Simulation summary

Compound  Space group  Case  Method  Result
SrHfTeO6  P312, no. 149  using the SrPtTeO6 cell parameters  r2SCAN  mean nearest-neighbour (NN) spacing 2.001 Å; average distance from the Hf site to its 6 nearest neighbors 2.058 Å
Sc3Co4Hg  R-3m  on the lattice of Sc3Co4Zn  r2SCAN  mean nearest-neighbour (NN) spacing 2.567 Å; average distance from the Hg site to its 14 nearest neighbors 2.798 Å